PBEsol run on {Ca7Lu5}[Mg3Sc3Al2](Si10Al2)O48:Ce finished: a_host = 12.012 Å
PBEsol run on garnet-type {Lu12}[Ga8](Al12)O48 doped with Ce finished: a_host = 11.961 Å
PBEsol run on garnet-type {Ca9Y3}[Al3Mg3Sc2](Si12)O48 doped with Ce finished: a_host = 12.010 Å
PBEsol run on garnet-type {Y9Sr3}[Al6Mg2](Si5Al4Ga3)O48 doped with Ce finished: a_host = 12.099 Å